First-principles data

[r2SCAN meta-GGA] Ga-Zn-O in the amorphous phase (Ga:Zn at. ratio 5:1), Ga atom (neighbours O at 1.87, 1.88, 1.91, 1.92 and 2.03 Å; nearest metal Ga at 2.81 Å), defect-free, melt-quenched sample 4 (remark: not checked against measurements; a learned potential made the glass): Ga 1s binding energy shift in the initial-state approximation, relative to the Ga mean in the pristine film = -0.26 eV
[harmonic transition-state theory on rev-vdW-DF2] reaction Mo((CH3)3CNH)((CH3)3CN)N* + H* → Mo((CH3)3CN)N* + (CH3)3CNH2* on Mo/N-terminated β-Mo2N(001) (remark: this method missed its lab check on barriers; the barrier may be far too high, as the path may not begin at the reactant's lowest pose; only an estimate, as no saddle converged): log10 k_fwd (s⁻¹ per site, unit coverages) at 200 °C = -6.1, log10 k_fwd (s⁻¹ per site, unit coverages) at 300 °C = -2.4, log10 k_fwd (s⁻¹ per site, unit coverages) at 400 °C = 0.1
[r2SCAN+rVV10] wurtzite CdSe, Au(Cd): nearest-neighbor Au-Se distance (charge state 0) = 2.57 Å, Au displacement from the ideal lattice site, charge state 0 = 0.07 Å
[r2SCAN+rVV10] single Si adatom on α-quartz SiO2(0001) with 9.7 geminal silanols per nm² (remark: the adatom is only metastable, as it can react with the surface): adatom–O bond length (shortest) at the most stable site = 1.98 Å, adatom height at the lowest-energy site, relative to the outermost atom of the clean surface = 1.64 Å, Bader partial charge at the energetically preferred site = 0.16 e, abs(μ_spin) on the adatom (Hirshfeld, lowest site) = 1.57 Bohr magnetons
[HSE06-D3(BJ)//r2SCAN+rVV10] fluorinated rutile SnO2(110), with 9.3 F per nm², reaction Sn(OiPr)3* + F* → Sn vacancy + SnF(OiPr)3(g) at a top Sn atom (originally bonded to 5 O and 1 F), 1.29 nm² cell (remark: not checked against measurements; a state may be metastable; sensitive to the slab's thickness): energy cost of releasing the etch product from the surface into the gas phase = 3.38 eV
[r2SCAN meta-GGA] Ga1 Sb1 in F-43m, No. 216, B substituting for Ga at the Sb core of a 90° Shockley partial, Burgers vector 1/6⟨112⟩, line along ⟨110⟩, glide plane (111), core structure: glide set, with the double-period reconstruction, one defect per 17.3 Å of line (remark: this method missed its lab check in Si): Eb to the dislocation (Eb > 0 attractive), EF − E_VBM = 0.07 eV = 0.34 eV, Eb to the dislocation (Eb > 0 attractive), EF − E_VBM = 0.35 eV = 0.66 eV
[rev-vdW-DF2] elementary step ZrBr4(ads) + AlCl2(ads) → AlBrCl2(ads) + ZrBr3(ads) on Al-terminated D0_23 ZrAl3(110): r(Zr···Br) of the scissile bond in the transition structure = 3.11 Å, length of the forming Br-Al bond in the transition state = 2.55 Å, imaginary frequency of the transition state (magnitude, rigid slab) = 22 cm^-1, Bader charge on the adsorbate in the transition state (net) = -1.61 e, ZPE correction to Ea,fwd = -0.01 eV
[r2SCAN-D4//ωB97X-D3(BJ)] product complex for the gas-phase abstraction reaction ZrF4 + SiCl3 → ZrF3 + SiCl3F, spin doublet (remark: not checked against measurements): enthalpy relative to the separated reactants at 298 K = -18.9 kJ/mol
[r2SCAN with semicore states] In-Zn-O in the amorphous phase (In:Zn at. ratio 1:5), Zn atom (bonded to 4 O at 1.93 to 2.09 Å), defect-free, melt-quenched sample 6 (remark: such values missed their lab check; a learned potential made the glass): ⁶⁷Zn quadrupolar coupling constant C_Q = -17.0 MHz
[r2SCAN+rVV10] hexagonal wurtzite AlN(0001) slab between the Ti-terminated (111) surfaces of two TiN electrodes shorted together, 8 cation planes thick, rock-salt TiN strained to fit the film, abrupt single-domain model, with 2/3 N added for each outermost cation at its top interface, polarized away from the top interface (remark: the same calculation in HSE06 missed its lab check; an electrode reconstructed): Φn (P pointing away from the interface) = 3.14 eV, electron Schottky barrier height with polarization pointing toward the interface = 2.53 eV, EF − EV at the interface that the polarisation points away from = 1.77 eV, hole injection barrier at the electrode to which the polarization points = 2.38 eV
[rev-vdW-DF2] Ge(100)-(2×1), with one H on each dimer atom, band of the rock of CH3 bonded to N (the highest in wavenumber of 3 such; one mode per cell) at the reacting site after the step Ge-H* + SiMe3(NMe2) → Ge-NMe2* + SiHMe3, 1.3 nm² cell (remark: not checked against measurements; the product may have lower forms): integrated IR absorption intensity per cell, polarised along the surface normal = 0.9 km/mol
[r2SCAN meta-GGA] cubic Y2O3, V(O)–H(i), charge -1, C1 symmetry, local vibrational mode: the 2nd highest of 3: harmonic frequency = 1123 cm^-1, ω_harm (defect H → D) = 807 cm^-1
[HSE06 on r2SCAN geometries] amorphous In-Ga-Zn oxide (In:Ga:Zn = 5:1:3), H atom (neighbours Zn at 1.68 Å (which has 4 O), In at 1.94 Å (5 O); nearest O at 2.27 and 2.52 Å) at interstitial H (charge -1; as H on metal; nearest metals Zn at 1.7 Å, In at 1.9 Å, In at 2.7 Å, In at 3.3 Å and Ga at 3.3 Å) (remark: such values missed their lab check, which had only other elements; a learned potential made the glass; usually not the lowest form at this charge; the sign means little, as η is near 1): ²H NMR quadrupolar coupling parameter C_Q = 0.038 MHz, quadrupolar asymmetry = 0.90
[r2SCAN meta-GGA] Al3 In1 P4 in P-43m, No. 215, Sn(P), atomically ordered alloy (remark: this charge state isn't settled): QTAIM charge of the Sn atom with the defect in the +2 charge state = -0.81 e, QTAIM charge of the Sn atom with the defect in the +1 charge state = -1.27 e
[RPBE] Cd1 Te1 in F-43m, No. 216, shear plane (110), shear direction [001], remaining stresses zero: shear component of the Cauchy stress at an imposed shear strain of 21% = 3.65 GPa, shear component of the Cauchy stress at an imposed shear strain of 24.5% = 4.22 GPa, shear component of the Cauchy stress at an imposed shear strain of 26.2% = 4.47 GPa, shear component of the Cauchy stress at an imposed shear strain of 28% = 4.62 GPa, shear component of the Cauchy stress at an imposed shear strain of 28.9% = 4.52 GPa, shear component of the Cauchy stress at an imposed shear strain of 29.8% = 1.02 GPa
[harmonic transition-state theory on r2SCAN+rVV10//rev-vdW-DF2] the reaction HCOOH* → HCO* + OH* on Rh(111) precovered with 1.3 hfac per nm², 1.57 nm² cell, hfac: hexafluoroacetylacetonate (remark: the same calculation in rev-vdW-DF2 missed its lab check on clean surfaces' barriers; the barrier may be too high, as the path starts above the reactants' lowest state; the slab's lower magnetic state isn't used): log10(kf/s⁻¹) at 200 °C = 7.1, log10(kf/s⁻¹) at 300 °C = 8.0, log10(kf/s⁻¹) at 400 °C = 8.6, log10(k_rev/s⁻¹) at 300 °C, per site at unit coverages = 6.4
[PBEsol on HSE06 geometries] Ga1 In1 O4 Zn1 in P2/m, No. 10, Au(Ga), Ga and Zn ordered in rows, charge -1, spin 1/2, about Cs symmetry, nucleus: Au with 5 O at 2.07 to 2.35 Å, part of the defect and with the most spin: local spin population from Voronoi analysis = 0.456 electrons
[r2SCAN on PBEsol geometries] Al1 Rh1 in Pm-3m, No. 221, random distribution of F on the Rh sublattice, defect-to-lattice-site ratio 11.8:100, corresponding to 24% of the rhodium positions (remark: the lattice partly rebuilt itself on relaxing): DOS at EF = 0.23 states/(eV atom)
[r2SCAN meta-GGA] In-Ga-Zn oxide (amorphous, 1:3:6 metal atomic ratio), O atom (neighbours Ga at 1.84 Å (which has 4 O), Zn at 1.87 Å (4 O), Ga at 1.93 Å (3 O); 2.63 Å from the defect) at an O vacancy holding one H (charge -1; as H on metal; the missing O was bonded to 2 Ga and 2 Zn; nearest metals Zn at 1.8 Å, Zn at 2.2 Å, Ga at 2.7 Å, Ga at 3.1 Å and Ga at 3.4 Å) (remark: not checked against measurements; a learned potential made the glass; it may ionize in a larger cell; metals trap two of the electrons, and in HSE06 such forms are almost never as stable as charge +1; without the cell's charged background, about 0.2 eV higher per unit of positive charge; with the core hole its sign may differ): O 1s binding energy shift in the initial-state approximation, relative to the O mean in the pristine film = 0.05 eV, initial-state contribution to the O 1s binding energy shift, referenced to the same atom with no defect present = -1.00 eV
[r2SCAN molecular dynamics] In1 P1 in F-43m, No. 216, lattice In atom given an initial recoil energy, single 11.9 eV recoil event, 4 P nearest neighbours, 144-atom supercell at 0 K, initial velocity ~3° from [111] and 3° from the vector to one of those neighbours, aimed to miss the P atom 2.5 Å ahead by 0.1 Å: final number of indium vacancies (V_In) = 1, final number of phosphorus vacancies (V_P) = 0.00, number of surviving interstitials, off-site atoms and antisites = 3, number of atoms that replaced another atom of the same element = 0.00, final displacement of the primary knock-on atom = 4.2 Å
[RPBE//rev-vdW-DF2] reaction RhCl3* → RhCl2* + Cl* on Si-terminated MnP-type RhSi(011) (axes b < a < c) precovered with 7.6 Cl per nm², lateral cell area: 1.58 nm² (remark: the layer rearranges into a higher form than its reference, and a lower one may exist; an adsorbed state may be short-lived; the reactant is unbound in this method, so this means little): activation energy (Ea) relative to the adsorbed reactant state = 0.25 eV
[r2SCAN+rVV10] ZnF2(110) with a single extra ZnF2 formula unit, ligand transfer F* + HCl → Cl* + HF, which hands Cl to the added Zn atom (originally bonded to 5 F), A = 1.65 nm² per surface cell: Cl-Zn separation at the saddle point (bond formed in the reaction) = 2.33 Å, H-F separation at the saddle point (bond formed in the reaction) = 1.38 Å, H-Cl separation at the saddle point (bond broken in the reaction) = 1.41 Å, r‡(F-Zn), shorter of two cleaved bonds = 1.97 Å, F-Zn distance at the transition state, a bond that the reaction breaks, longer of two = 2.16 Å, ω_imag at the TS, lower bound on its absolute value = 183 cm^-1
[ωB97M-V/SMD//B3LYP-D4 with 12 explicit outer waters] the aqueous equilibrium [As(C4H4O6)(OH)] ⇌ [As(C4H3O6)(OH)]⁻ + H⁺, ligand, in any protonation state: L-tartrate (remark: this method missed its lab check; the method's mean absolute error on like measurements is 1.6 log units): pK_a at 25 °C = 4.8, standard Gibbs free energy of reaction at 25 °C = 27.5 kJ/mol
[PBEsol ΔSCF on r2SCAN+rVV10 geometries] clean Pt(111) surface, C atom (in C6H18N3Si; bonded to 3 H and N; C-N 1.48 Å; one of 5 alike) of reacted SiH(NMe2)3 (split into C6H18N3Si (on Pt) and H (on Pt)), coverage = 0.94/nm2 (remark: its lab check passed, but had no case like this; other products may be lower): C 1s core-level binding energy (CLBE, Fermi-level reference, aligned to one measured peak) = 285.30 eV